| crystal | symmetry | case | method | remark | result |
|---|---|---|---|---|---|
| MgIn2S3 | P-3m1, No. 164 | - | PBEsol+SOC | - | D(E) averaged from about 0.2 eV below to about 0.2 eV above EF 0.373 states/eV per atom |
| Y2Hg2In | P4/mbm | - | WC | - | D(E) averaged from about 0.2 eV below to about 0.2 eV above EF 0.634 states/eV per atom |
| CuCdAlO3 | Cm | - | revTPSS | - | D(E) averaged from about 0.2 eV below to about 0.2 eV above EF 0.288 states/eV per atom |
| MgInN | P4/nmm, No. 129 | - | r2SCAN+rVV10 | - | D(E) averaged from about 0.2 eV below to about 0.2 eV above EF 0.532 states/eV per atom |
| WPt4 | I4/m | +2.4% biaxial strain in the (110) plane | rSCAN | - | D(E) averaged from about 0.2 eV below to about 0.2 eV above EF 0.817 states/eV per atom |
| ZrFeCo4 | F-43m, No. 216 | - | GAM | - | D(E) averaged from about 0.2 eV below to about 0.2 eV above EF 1.095 states/eV per atom; DOS spin polarization near EF -65.49 %; largest atomic spin magnetic moment 2.952 μB |
| Sr2CoGe | R3m, No. 160 | -2% axial strain in the [0001] direction | DFT-PBEsol | - | D(E) averaged from about 0.2 eV below to about 0.2 eV above EF 1.044 states/eV per atom |
| Ti2MoGe6 | C222, No. 21 | (001) plane strained biaxially by -0.5% | DFT-HSE06 | - | D(E) averaged from about 0.2 eV below to about 0.2 eV above EF 0.245 states/eV per atom; elastic strain energy 0.797 meV/atom; average of the two in-plane principal stresses (tension taken as positive) -1.723 GPa |
| T′-phase lanthanum cuprate | - | - | DFT-PBEsol | - | D(E) averaged from about 0.2 eV below to about 0.2 eV above EF 0.119 states/eV per atom |
| Mn2FeGaN | P4/mmm, No. 123 | - | PBEsol+SOC | - | D(E) averaged from about 0.2 eV below to about 0.2 eV above EF 1.204 states/eV per atom; largest atomic spin magnetic moment 2.700 μB; maximum absolute local orbital moment 0.076 μB |
| As3Te2S2 | C2/m, No. 12 | - | DFT-r2SCAN | - | D(E) averaged from about 0.2 eV below to about 0.2 eV above EF 0.382 states/eV per atom |
| BaAuP | P-6m2 | - | DFT-r2SCAN | - | D(E) averaged from about 0.2 eV below to about 0.2 eV above EF 0.080 states/eV per atom |
| TlFeSe2 | C2/m, No. 12 | -3% axial strain in the [010] direction | v2-sregTM | not the ground state; doubtful | D(E) averaged from about 0.2 eV below to about 0.2 eV above EF 0.768 states/eV per atom |
| PtAlIn | P4/nmm | +0.75% uniaxial strain along [100] | rev-vdW-DF2 | - | D(E) averaged from about 0.2 eV below to about 0.2 eV above EF 0.392 states/eV per atom; elastic strain energy 0.394 meV/atom; stress along the uniaxial loading direction (positive for tension) 0.714 GPa |
| ScPd3B | Pm-3m, No. 221 | keeping the LaPd3B lattice | HISS | - | D(E) averaged from about 0.2 eV below to about 0.2 eV above EF 0.495 states/eV per atom; arithmetic mean of the Voigt and Reuss shear moduli 7.60 GPa; E_Hill 22.12 GPa; elastic stiffness coefficient c11 128.6 GPa; elastic stiffness coefficient c12 57.55 GPa; elastic stiffness coefficient c44 0.44 GPa |
| Ti2V2C3 | C2/m, No. 12 | (001) plane strained biaxially by -2.25% | DFT-r2SCAN | - | D(E) averaged from about 0.2 eV below to about 0.2 eV above EF 0.391 states/eV per atom; elastic strain energy 17.36 meV/atom; average of the two in-plane principal stresses (tension taken as positive) -11.61 GPa |
| Ta2CrFeRu2 | C2/m, No. 12 | +4.5% axial strain in the [100] direction | DFT-r2SCAN | doubtful | D(E) averaged from about 0.2 eV below to about 0.2 eV above EF 1.099 states/eV per atom; DOS spin polarization near EF -14.67 %; largest atomic spin magnetic moment 2.579 μB; elastic strain energy 14.25 meV/atom; stress along the uniaxial loading direction (positive for tension) 7.411 GPa |
| Mo4TaN4 | I4/m | - | SOGGA11 | - | D(E) averaged from about 0.2 eV below to about 0.2 eV above EF 0.364 states/eV per atom |
| ordered InAs0.2Sb0.8 | R3m, No. 160 | (0001) plane strained biaxially by +4.5% | r2SCAN+rVV10 | - | D(E) averaged from about 0.2 eV below to about 0.2 eV above EF 0.059 states/eV per atom |
| Ti2ZnGa | P4/mmm, No. 123 | (001) plane strained biaxially by +2.4% | AM05 | - | D(E) averaged from about 0.2 eV below to about 0.2 eV above EF 0.878 states/eV per atom; ⟨vF⟩ 2.409 10⁵ m/s; elastic strain energy 5.637 meV/atom; average of the two in-plane principal stresses (tension taken as positive) 2.480 GPa |
| HfZrTaS6 | P3m1, No. 156 | - | rev-vdW-DF2 | - | D(E) averaged from about 0.2 eV below to about 0.2 eV above EF 0.300 states/eV per atom |
| Ge2C3 | Imm2, No. 44 | keeping the Si2C3 lattice | r2SCAN-L | - | D(E) averaged from about 0.2 eV below to about 0.2 eV above EF 0.171 states/eV per atom |
| hexagonal tungsten carbide | P-6m2, No. 187 | - | LAK | - | D(E) averaged from about 0.2 eV below to about 0.2 eV above EF 0.118 states/eV per atom |
| Re4Fe2PtPd3 | P4mm, No. 99 | - | DFT-PBEsol | - | D(E) averaged from about 0.2 eV below to about 0.2 eV above EF 0.994 states/eV per atom; DOS spin polarization near EF 7.29 %; largest atomic spin magnetic moment 1.867 μB |